optPBE-vdW gives a substitutional C impurity at the N site (C_N) in As3H4MnNS6 (space group #146) (1 in 4) (remark: doubtful: it includes the strain energy of another functional's geometry) an energy of substitution of 1.33 eV.
MACE-MPA-0+D3(BJ) (machine-learned potential) gives Zr substituting for Mo in 2H-MoSe2 (space group P63/mmc) (1 in 8) an energy of substitution of -0.90 eV.
r²SCAN+rVV10 gives a substitutional Ag impurity at the Cu site (Ag_Cu) (site 2 of 5) in AlCu7Y2 (space group #115) (1 in 28) an energy of substitution of 0.14 eV.
SCAN+rVV10 gives Pt substituting for Ni in MgNi2P2 (space group I4/mmm) (1 in 10) (remark: doubtful: it includes the strain energy of another functional's geometry) an energy of substitution of 0.21 eV.
r²SCAN+SOC gives Al substituting for Pt in Ta3Pt (space group Pm-3n) (1 in 8) (remark: doubtful: it includes the strain energy of another functional's geometry) an energy of substitution of 0.60 eV.
DFT-HSE06 gives a substitutional Zn impurity at the Cd site (Zn_Cd) (site 3 of 3) in Cd5MgS6 (space group #146) (1 in 20) an energy of substitution of -0.25 eV.
DFT-HSE06 predicts that a substitutional Ge impurity at the Ga site (Ge_Ga) in ordered Ga0.25Al0.75Sb (space group #156) (1 in 4) has an energy of substitution of 1.30 eV.
DFT-r2SCAN predicts that a substitutional Zr impurity at the W site (Zr_W) (site 3 of 3) in AlTa6W5 (space group #12) (1 in 10) has an energy of substitution of 1.00 eV.
r²SCAN+SOC gives a substitutional Zr impurity at the Ti site (Zr_Ti) in GaNb6Ti (space group #38) (1 in 4) (remark: doubtful: it includes the strain energy of another functional's geometry) an energy of substitution of 0.18 eV.
DFT (LDA) gives a substitutional Re impurity at the Al site (Re_Al) (4-fold site) in rhombohedral Al4C3 (1 in 28) (remark: doubtful: it includes the strain energy of another functional's geometry) an energy of substitution of 3.95 eV.
DFT-PBEsol gives Ru substituting for V in Cu3V2O8 (space group P21/c) (1 in 4) (remark: not the ground state; doubtful) an energy of substitution of 5.16 eV.
DFT-HSE06 gives a substitutional Ge impurity at the As site (Ge_As) (site 2 of 4) in As2BaIn2 (space group #10) (1 in 16) an energy of substitution of 1.54 eV.
AM05 predicts that a substitutional Hf impurity at the Ti site (Hf_Ti) in TiV3 (space group #225) (1 in 8) (remark: doubtful: it includes the strain energy of another functional's geometry) has an energy of substitution of 0.42 eV.
DFT-PBEsol predicts that In substituting for Sn in La9AlSn2 (space group P4/mmm) (1 in 4) has an energy of substitution of 0.77 eV.
DFT-r2SCAN predicts that Au substituting for Ti in Ti2Rh (space group I4/mmm) (1 in 18) has an energy of substitution of 0.92 eV.
DFT-r2SCAN predicts that a substitutional Al impurity at the Li site (Al_Li) in LiNbO2 (space group #194) (1 in 8) has an energy of substitution of 3.69 eV.
DFT-HSE06 gives a substitutional Nb impurity at the Pt site (Nb_Pt) in B20 AlPt (1 in 16) (remark: doubtful: it includes the strain energy of another functional's geometry) an energy of substitution of 3.56 eV.
DFT-PBEsol predicts that Fe substituting for Ni in MgNiSi3 (space group C2/m) (1 in 10) has an energy of substitution of 0.17 eV.
DFT-r2SCAN predicts that a substitutional P impurity at the As site (P_As) in As2Fe4Y (space group #136) (1 in 8) has an energy of substitution of -0.71 eV.
DFT (LDA) predicts that a substitutional Al impurity at the Ga site (Al_Ga) in CGa2V3 (space group #213) (1 in 8) (remark: doubtful: it includes the strain energy of another functional's geometry) has an energy of substitution of -0.12 eV.
PET-MAD-S 1.6 (machine-learned potential) predicts that In substituting for Ti in Ti2GaN (space group P63/mmc) (1 in 16) has an energy of substitution of 3.76 eV.
OFR2 predicts that a substitutional Pb impurity at the Ga site (Pb_Ga) (10-fold site) in Ga4PdSc (space group #11) (1 in 16) (remark: doubtful: it includes the strain energy of another functional's geometry) has an energy of substitution of 0.83 eV.
SevenNet-l3i5 (machine-learned potential) gives As substituting for Fe (next to 4 Fe and 4 Ga) in D03 Fe3Ga (space group Fm-3m) (1 in 24) an energy of substitution of 0.95 eV.
DFT-r2SCAN gives a substitutional Cu impurity at the Ge site (Cu_Ge) in L12 Fe3Ge (1 in 8) an energy of substitution of 0.64 eV.
AM05 gives a substitutional Ga impurity at the Al site (Ga_Al) (site 2 of 4) in Al4As4InP (space group #44) (1 in 20) (remark: doubtful: it includes the strain energy of another functional's geometry) an energy of substitution of 0.19 eV.
SCAN gives a substitutional Ta impurity at the Zr site (Ta_Zr) in NbW4Zr (space group #216) (1 in 4) (remark: doubtful: it includes the strain energy of another functional's geometry) an energy of substitution of 0.82 eV.
DFT-r2SCAN predicts that a substitutional Pd impurity at the Co site (Pd_Co) in Co2Fe7Ni4Pt (space group #10) (1 in 4) has an energy of substitution of 0.02 eV.
DFT-HSE06 gives a substitutional Ti impurity at the Hf site (Ti_Hf) (site 2 of 2) in As4Hf3Sr (space group #194) (1 in 18) (remark: doubtful: it includes the strain energy of another functional's geometry) an energy of substitution of 0.59 eV.
DFT-HSE06 gives a substitutional As impurity at the S site (As_S) (next to 1 Hf, 1 Sn and 1 Zr) in HfS8Sn2Zr (space group #12) (1 in 32) an energy of substitution of 2.52 eV.
MACE-MPA-0 (machine-learned potential) gives a substitutional Zn impurity at the In site (Zn_In) (next to 4 Sb) in AsIn5P2Sb2 (space group #22) (1 in 15) an energy of substitution of -0.16 eV.
DFT-PBEsol predicts that a substitutional Sn impurity at the In site (Sn_In) (site 3 of 3) in In5La3 (space group #63) (1 in 20) has an energy of substitution of -0.63 eV.
DFT-PBEsol predicts that a substitutional Sb impurity at the Si site (Sb_Si) in C2SiTi (space group #186) (1 in 8) has an energy of substitution of 2.71 eV.